When Mg3SeS2 in Pm is calculated with AM05, the mean electron effective mass is 0.24 m_e.

We ran r2SCAN on MgCd2Te2Se in P1 and found that its mean electron effective mass is 0.14 m_e.

We ran PBEsol+D3 on monoclinic Mg2Ge2PSb2As in C2, #5 and found that its mean electron effective mass is 0.06 m_e.

We ran HSE06 on cubic BeHg3S4 in P-43m, #215 and found that its mean electron effective mass is 0.14 m_e.

We ran LAK on tetragonal MgTl2SiSe4 in I-42m, #121 and found that its mean electron effective mass is 0.35 m_e.

When triclinic Sn2S3Se in P-1, #2 is calculated with r²SCAN+D3(BJ) (remark: doubtful: differences from other cells or methods may come from unequal k-meshes, smearings or other settings), the mean electron effective mass is 0.38 m_e.

We ran r2SCAN on monoclinic MgAg2GeSe4 in C2, #5 and found that its mean electron effective mass is 0.13 m_e.

When a free-standing 2D crystal of monoclinic In2S3 in Cm, #8 (2L) is calculated with mTASK (remark: doubtful), the mean electron effective mass is 0.40 m_e.

When Ca2TiGeO6 in I4/m is calculated with PBEsol, the mean electron effective mass is 0.76 m_e.

We ran PBEsol on orthorhombic Cs4H3Br in Pmmm, #47 (remark: doubtful) and found that its mean electron effective mass is 0.61 m_e.

We ran LDA on MgCdZnS3 in P63mc and found that its mean electron effective mass is 0.16 m_e.

When triclinic Ru2OsP12 in P1, #1 is calculated with LDA, the mean electron effective mass is 0.47 m_e.

We ran MS-PBEl on cubic RbBaHgBi in F-43m, #216 and found that its mean electron effective mass is 0.18 m_e.

When a free-standing 2D crystal of rhombohedral Ga2SeS in R3m, #160 (4L) is calculated with LDA, the mean electron effective mass is 0.39 m_e.

When Pb3CdSnTe5 in Cm is calculated with HISS (remark: doubtful), the mean electron effective mass is 0.13 m_e.

We ran LDA on a free-standing 2D crystal of In2Ga2S3Se and found that its mean electron effective mass is 0.19 m_e.

We ran PBEsol on rhombohedral Tl2O6BrCl in R3m, #160 and found that its mean electron effective mass is 0.85 m_e.

We ran LDA on monoclinic CuTeSeCl in P2_1/c, #14 (remark: doubtful) and found that its mean electron effective mass is 0.51 m_e.

We ran HSE06 on orthorhombic InAl4Sb5 in Imm2, #44 (remark: doubtful) and found that its mean electron effective mass is 0.17 m_e.

We ran rev-vdW-DF2 on orthorhombic Bi2S2Se in Immm, #71 (remark: doubtful) and found that its mean electron effective mass is 0.17 m_e.

We ran r2SCAN on monoclinic Mg2AgGaSe3S in Cm, #8 and found that its mean electron effective mass is 0.19 m_e.

We ran PBEsol on tetragonal Na2LiPSe4 in I-4, #82 and found that its mean electron effective mass is 0.86 m_e.

We ran PBEsol on rhombohedral Cs2Rb3CuSb2 in R3m, #160 and found that its mean electron effective mass is 0.19 m_e.

We ran HSE12s on rhombohedral In3Al2PSb4 in R3m, #160 (remark: doubtful: the gap is so narrow that the bands may be inverted) and found that its mean electron effective mass is 0.06 m_e.

We ran PBEsol on monoclinic MgPb2Sn2Te5 in Cm, #8 (remark: doubtful: the gap is so narrow that the bands may be inverted) and found that its mean electron effective mass is 0.14 m_e.

When monoclinic Cu4Mg2SiGeSe3S5 in Cm, #8 is calculated with LDA, the mean electron effective mass is 0.18 m_e.

When rhombohedral BaSrTe2 in R-3m, #166 is calculated with PBEsol, the mean electron effective mass is 0.34 m_e.

We ran LDA on orthorhombic Li2SiS3 in Cmc2_1, #36 and found that its mean electron effective mass is 0.53 m_e.

When monoclinic CdSbO2F in P2_1/m, #11 is calculated with r²SCAN+D4, the mean electron effective mass is 1.15 m_e.

We ran r²SCAN+SOC on LaYCu2Hf4N8 in Amm2 and found that its mean electron effective mass is 0.61 m_e.

We ran LDA on monoclinic ScAsS3 in P2_1/m, #11 and found that its mean electron effective mass is 0.60 m_e.

We ran r²SCAN+D3(BJ) on a sheet of MnS2O6F2 in P-3 (1 layer) (remark: doubtful) and found that its mean electron effective mass is 8.13 m_e.